Simulation summary

compound  system  theory  remark  result
otherwise H-passivated Si(001)-2×1 surface  reaction SiH2Cl* + H* → SiH2* + HCl(g) (elimination from an adsorbed fragment; the group's Cl leaves with the other site's H) at the two atoms of one dimer (Ge-SiH2Cl and Ge-H), 2.36 nm² simulation cell  r2SCAN+rVV10  -  d(Cl–H) at the TS (bond formed) 1.35 angstrom; TS bond length of the Si–Cl bond that is cleaved 3.00 angstrom; TS bond length of the Ge–H bond that is cleaved 2.32 angstrom; lower bound on ν‡ (imaginary mode, absolute value) 155 1/cm
2×1-reconstructed Si(001) with unrebonded SB steps, otherwise H-terminated  reaction SiH2Cl* + H* → SiH2* + HCl(g) (elimination from an adsorbed fragment; the group's Cl leaves with the other site's H) at two neighbouring atoms of a step's edge (Si-SiH2Cl and Si-H), 4.73 nm² simulation cell  r2SCAN+rVV10  -  d(Cl–H) at the TS (bond formed) 1.43 angstrom; TS bond length of the Si–Cl bond that is cleaved 3.82 angstrom; TS bond length of the Si–H bond that is cleaved 1.98 angstrom; lower bound on ν‡ (imaginary mode, absolute value) 37 1/cm
otherwise H-passivated 4H-SiC(0001) surface with bilayer-high steps  reaction Cl* + H* → HCl(g) (recombinative desorption) at an atom of a step's edge and a top atom bonded to it (C-Cl and Si-H), 2.62 nm² simulation cell  r2SCAN+rVV10  other bonds change too; the saddle covers only part of the step; the surface rearranged as it relaxed  d(Cl–H) at the TS (bond formed) 2.05 angstrom; TS bond length of the Si–H bond that is cleaved 1.58 angstrom; TS bond length of the C–Cl bond that is cleaved 3.14 angstrom; lower bound on ν‡ (imaginary mode, absolute value) 224 1/cm